With HSE06 on r2SCAN geometries, we obtain for a Zn atom (bonded to 4 O at 1.90 to 2.07 Å) in a-GaZnO (Ga:Zn = 1:2) (defect-free, quenched sample 4) (remark: such values missed their lab check; a learned potential made the glass) a quadrupole coupling C_Q of ⁶⁷Zn of 32.3 MHz.